Simulation summary

compound & case & functional & shortest Mg-C distance (center to ligand) [Å] & longest Mg-C distance (center to ligand) [Å] & Mg-N distance [Å] & Cp-Mg-Cp angle [degrees] & smallest Cp-Mg-N angle [degrees] & largest Cp-Mg-N angle [degrees] \\
\hline
gaseous MgCp2(NH3)⁺ & doublet, cation of: amminebis(cyclopentadienyl)magnesium & ωB97X-D3(BJ) & 2.307 & 2.637 & 2.142 & 134 & 106 & 120 \\